Task: estimate the r2SCAN result for a (001)-oriented calcium monoaluminate surface (P2<sub>1</sub>/m, monoclinic).
Answer: specific surface energy 1.29 J/m²

Task: estimate the r2SCAN result for a (10-10)-oriented MnRu<sub>3</sub> surface (P6<sub>3</sub>/mmc, hexagonal).
Answer: E<sub>vac</sub> − E<sub>F</sub> 4.61 eV